Calculated properties

crystal & system & method & remark & result \\
\hline
interstitial O at the asymmetric 61.9° grain boundary (1 -5 5)/(-7 -1 1) (Σ17) in bcc Mo & site ranked 19 of 60 from the most stable by a learned potential, 0.71 solute atoms per nm² & LAK + Landauer transport & the same calculation in r2SCAN missed its lab check on pure metals' clean boundaries & specific resistance added to the clean boundary's -0.043 fΩ m²; specific resistance 0.982 fΩ m²; mean electron reflection probability (incident from the (1 -5 5) grain) 51.9 %; mean electron reflection probability (incident from the (-7 -1 1) grain) 54.7 %; Landauer conductance per area 0.5433 ×10¹⁵ S/m² \\
interstitial carbon impurity in an asymmetric Σ75 coincidence boundary of fcc copper, (3 $\bar{4}$ 0)/(2 $\bar{1}$1 10), 52.2° & site ranked 2 of 70 from the most stable by a learned potential, 1.04 solute atoms per nm² & LAK + Landauer transport & the same calculation in r2SCAN missed its lab check on pure metals' clean boundaries & specific resistance added to the clean boundary's 0.1 fΩ m²; specific resistance 0.302 fΩ m²; mean electron reflection probability 26.1 %; Landauer conductance per area 0.8624 ×10¹⁵ S/m² \\
Al-doped (10$\bar{1}$3)[1$\bar{2}$10] symmetric tilt grain boundary in hcp Ru & substituting for Ru, 4.5 solute atoms per nm² & r2SCAN + Landauer transport & this method missed its lab check on pure metals' clean boundaries; may not be converged & specific resistance added to the clean boundary's 0.329 fΩ m²; specific resistance 0.648 fΩ m²; mean electron reflection probability 53.3 %; Landauer conductance per area 0.8229 ×10¹⁵ S/m² \\
Cu at the Σ3 (112)[1-10] symmetric tilt grain boundary in fcc Ir & substituting for Ir, 2.76 solute atoms per nm² & PBEsol + spin-orbit coupling + Landauer transport & the same calculation in r2SCAN missed its lab check on pure metals' clean boundaries; may not be converged & specific resistance added to the clean boundary's 0.172 fΩ m²; specific resistance 0.774 fΩ m²; mean electron reflection probability 59.5 %; Landauer conductance per area 0.7690 ×10¹⁵ S/m² \\
Al substituting for Ni at the Σ3 (112)[1-10] symmetric tilt grain boundary in CsCl-type NiAl & 4.98 solute atoms per nm² & r2SCAN + Landauer transport & this method missed its lab check on pure metals' clean boundaries; the solute changed the boundary's structure; may not be converged & specific resistance added to the clean boundary's 0.239 fΩ m²; specific resistance 0.529 fΩ m²; mean electron reflection probability 35.7 %; Landauer conductance per area 0.6735 ×10¹⁵ S/m² \\
Co solute at the fcc Rh Σ7 (321)[$\bar{1}$11] STGB & substituting for Rh, 1.23 solute atoms per nm² & r2SCAN + Landauer transport & this method missed its lab check on pure metals' clean boundaries; what a magnetic solute adds depends strongly on the functional; may not be converged & specific resistance added to the clean boundary's -0.001 fΩ m²; specific resistance 0.502 fΩ m²; mean electron reflection probability 53.7 %; Landauer conductance per area 1.069 ×10¹⁵ S/m² \\
Sn_Al at the Σ5(310)[001] STGB in RuAl (CsCl structure) & 3.55 solute atoms per nm² & LAK + Landauer transport & the same calculation in r2SCAN missed its lab check on pure metals' clean boundaries; may not be converged & specific resistance added to the clean boundary's 0.020 fΩ m²; specific resistance 2.58 fΩ m²; mean electron reflection probability 77.1 %; Landauer conductance per area 0.2982 ×10¹⁵ S/m² \\
Si occupying Mo sites at a symmetric tilt boundary in C11b MoSi$_2$ (boundary plane (112), tilt axis [1$\bar{1}$0]) & 2.44 solute atoms per nm² & LAK + Landauer transport & the same calculation in r2SCAN missed its lab check on pure metals' clean boundaries; may not be converged; sensitive to the cell, as the crystal has few channels & specific resistance added to the clean boundary's -4.4 fΩ m²; specific resistance 12.0 fΩ m²; mean electron reflection probability 58.3 %; Landauer conductance per area 0.04854 ×10¹⁵ S/m² \\
Mn substituting for Al at the (112)[1-10] symmetric tilt grain boundary in θ-CuAl2 & 1.21 solute atoms per nm² & PBEsol + Landauer transport & the same calculation in r2SCAN missed its lab check on pure metals' clean boundaries; may include another fault beside the boundary; a lower structure may exist; what a magnetic solute adds depends strongly on the functional; may not be converged & specific resistance added to the clean boundary's 0.105 fΩ m²; specific resistance 0.621 fΩ m²; mean electron reflection probability 38.9 %; Landauer conductance per area 0.6273 ×10¹⁵ S/m² \\
copper on the Sc sublattice at the Σ5 (210)[001] symmetric tilt grain boundary in L1₂-ordered Al$_3$Sc & 0.89 solute atoms per nm² & PBEsol + Landauer transport & the same calculation in r2SCAN missed its lab check on pure metals' clean boundaries; may not be converged & specific resistance added to the clean boundary's 0.19 fΩ m²; specific resistance 1.67 fΩ m²; mean electron reflection probability 49.1 %; Landauer conductance per area 0.2944 ×10¹⁵ S/m² \\